Formula; Space group; Theory; Result
TbZrVO6; C2; DFT-r2SCAN; volume per atom 11.8 Å^3/atom
Y2WN4; Pnma; DFT-r2SCAN; computed smallest direct gap 2.51 eV
tetragonal CrAuAl2; P4/mmm; DFT-r2SCAN; computed bandgap energy 0.00 eV
triclinic Tl4Ag2Hg5Te8; P-1; r2SCAN+rVV10; "G-modulus 11 GPa; Young's modulus of elasticity 30 GPa"
ZrSi6; R-3m; DFT-r2SCAN; volume per atom 19.2 Å^3/atom
monoclinic Y3CuAs2O2; P21/m; r2SCAN+rVV10; "mass per unit volume 5.93 g/cm^3; energy above the lowest-energy combination of other phases 51 meV per atom; cohesive energy (E_coh) 5.98 eV/atom; density of states at the Fermi level 0.05 per eV per atom"
rhombohedral CrZr2AsSe4; R-3m; r2SCAN+rVV10; volume per atom 23.6 Å^3/atom
tetragonal Fe2AgGe; I4/mmm; DFT-r2SCAN; E_form 0.15 eV/atom